InGaZnO4 (amorphous), O atom (bonded to 2 Ga and 2 Zn; 2.77 Å from the defect) at interstitial H (charge +1; as a hydroxyl; nearest metals Ga at 2.5 Å, Zn at 2.6 Å, Zn at 2.7 Å, In at 2.7 Å and Zn at 3.1 Å)
functional: r2SCAN meta-GGA
remark: such values missed their lab check; a learned potential made the glass
electric quadrupole coupling constant C_Q of the O-17 nucleus: -2.11 MHz
η (EFG): 0.34